Computed values

[HSE06 hybrid DFT] Ni3PtFeMn (P4mm): magnetic moment per atom = 1.64 Bohr magnetons per atom
[r2SCAN meta-GGA] VCsS3 (P-1): magnetic moment per atom = 0.20 Bohr magnetons per atom
[HSE06 hybrid DFT] Cr2La3N6 (I4/mmm), (101) face, 11.2 Å film (remark: doubtful): magnetic moment per atom = 0.27 Bohr magnetons per atom
[r2SCAN meta-GGA] ZnNiTi4 (P4/mmm), (110) face, 8.4 Å film (remark: doubtful): magnetic moment per atom = 0.30 Bohr magnetons per atom
[DFT (PBEsol)] plutonium monosilicide (PuSi) (Pnma), (001) face, 11.2 Å film: magnetic moment per atom = 2.92 Bohr magnetons per atom
[TASK] AgV2O6 (P-1), (100) face, 10.4 Å film (remark: doubtful): magnetic moment per atom = 0.11 Bohr magnetons per atom
[r2SCAN meta-GGA] YFeF6 (C2/m), sheet, 2 layers: magnetic moment per atom = 0.62 Bohr magnetons per atom
[optPBE-vdW] VTaNa2Se4 (P-6m2), (11-20) face, 8.6 Å film: magnetic moment per atom = 0.25 Bohr magnetons per atom